formula & case & method & remark & result \\
\hline
interstitial H in amorphous In-Ga-Zn oxide (In:Ga:Zn = 2:1:3) & 162-atom sample no. 2, Fermi level at the conduction band minimum, against ½H2 & DD-PBE0 & a learned potential made the glass; not checked against measurements & formation energy at the most stable site (charge +1) -0.96 eV; formation energy at the most stable site (charge -1, counting only the hydride at -1) 0.32 eV \\
interstitial H in amorphous In-Ga-Zn oxide (In:Ga:Zn = 4:1:1) & 174-atom sample no. 6, Fermi level at the conduction band minimum, against ½H2 & DD-PBE0 & a learned potential made the glass; not checked against measurements; includes a lasting rearrangement of the glass & formation energy at the most stable site (charge -1, as a hydroxyl beside two trapped electrons) -0.94 eV \\
oxygen vacancy in amorphous In–Zn–O (In:Zn = 1:3) & 153-atom sample no. 7, Fermi level at the conduction band minimum, against ½O2 & r2SCAN & a learned potential made the glass; not checked against measurements & formation energy at the most stable site (charge +2) 0.98 eV \\
V_O in amorphous In-Ga-Zn-O (In:Ga:Zn = 3:1:2 at. ratio) & 168-atom sample no. 1, Fermi level at the conduction band minimum, against ½O2 & DD-PBE0 & a learned potential made the glass; not checked against measurements; corrected for the glass's own relaxation & formation energy at the most stable site (charge +2) 1.82 eV \\
H interstitial in 1:3:6 (In:Ga:Zn) amorphous In-Ga-Zn oxide & 154-atom sample no. 3, Fermi level at the conduction band minimum, against ½H2 & r2SCAN & a learned potential made the glass; not checked against measurements & formation energy at the most stable site (charge +1) -0.92 eV; formation energy at the most stable site (charge -1, counting only the hydride at -1) 0.61 eV; formation energy at the most stable site (charge -1, as a hydroxyl beside two trapped electrons) 0.70 eV \\
interstitial H in amorphous InGaZnO4 of low density (5.53 g/cm³) & mean over samples, Fermi level at the conduction band minimum, against ½H2 & HSE06 & a learned potential made the glass; not checked against measurements & formation energy at the most stable site (charge +1) -1.01 eV; formation energy at the most stable site (charge -1, counting only the hydride at -1) 0.45 eV \\
oxygen vacancy in amorphous Ga–Zn–O (Ga:Zn = 5:1) & 174-atom sample no. 3, Fermi level at the conduction band minimum, against ½O2 & DD-PBE0 & a learned potential made the glass; not checked against measurements & formation energy at the most stable site (charge 0) 2.68 eV \\
interstitial H in amorphous Ga-Zn-O with an Ga/Zn atomic ratio of 1/5 & 150-atom sample no. 6, Fermi level at the conduction band minimum, against ½H2 & r2SCAN & a learned potential made the glass; not checked against measurements; corrected for the glass's own relaxation & formation energy at the most stable site (charge +1) -1.14 eV \\